DFT results

| Formula | Symmetry | Theory | Result |
|---|---|---|---|
| KSrTaO₄ | P4/nmm | r2SCAN+rVV10 | heat of formation -3.1 eV atom⁻¹ |
| Cs3Lu3Hf2S10 | Cm | r2SCAN, of the electrons alone, at long wavelengths | optical birefringence 0.385; index of refraction (n) 2.177 |